First-principles data

[r2SCAN] interface between Tc3Ba and Al2O3 (remark: a learned potential made the glass; this method failed a lab check: effective work function on HfO₂): effective work function = 3.218 eV
[r2SCAN] interface between Ru3Ta and HfSiO4 (remark: a learned potential made the glass; this method failed a lab check: effective work function on HfO₂): effective work function = 4.537 eV
[r2SCAN] interface between Zr3Mg and ZrO2 (remark: a learned potential made the glass; this method failed a lab check: effective work function on HfO₂): effective work function = 3.583 eV
[r2SCAN] interface between Nb3Ba and ZrO2 (remark: a learned potential made the glass; this method failed a lab check: effective work function on HfO₂): effective work function = 3.555 eV